Calculated properties

At the RPBE level, S substituting for Al at the Σ5 (310)[001] symmetric tilt grain boundary in IrAl with the CsCl structure (0.85 nm² per solute atom) (remark: not checked against measurements; the solute relaxes over 1 Å off that site) shows a min E_seg vs. substitutional solute in bulk IrAl (E_seg < 0: segregation favored) of -2.31 eV.